DFT results

crystal & symmetry & system & method & result \\
\hline
V$_{2}$Ru$_{3}$ & I4/mmm & - & r2SCAN & a 2.982 angstrom; unit-cell edge length c 15.26 angstrom \\
ordered Hf$_{0.75}$Ti$_{0.25}$Se$_{2}$ & P2/m & freestanding sheet, 1L nanosheet & r²SCAN+D3(BJ) & electron affinity χ 5.3 eV \\
Zn3SSeTe & Imm2, orthorhombic & (100) surface plane, 6.1 Å slab & PET-OMAD-S (machine-learned potential) & surface energy 0.4 J/m2 \\
Sr3CaCd4P6 & Cm & - & PET-OMAD-S (machine-learned potential) & speed of sound (shear waves, polycrystal) 2.629 km/s; Debye characteristic temperature from elastic data 304.9 K \\
ordered Mg$_{0.4}$Hg$_{0.2}$Zn$_{0.4}$Te & Imm2 & neutral native mercury interstitial, relative to the pure elements, supercell of 30 atoms & r2SCAN & defect formation enthalpy ΔH$_{f}$ 1.5 eV \\
La$_{2}$ScZn & P4mm & - & r2SCAN & density of states N(E) averaged over approximately E$_{F}$ ± 0.2 eV 1.179 states/eV per atom; mean Fermi speed 2.918 10⁵ m/s \\
(001) Na$_{3}$LiWO$_{5}$ surface & P$\bar{1}$ & 14.1 Å thick film & PBEsol & surface energy 0.5 J/m2 \\
YScIrZn & - & (110) film, about 10 Å thick & WC & density of states N(E) averaged over approximately E$_{F}$ ± 0.2 eV 0.805 states/eV per atom \\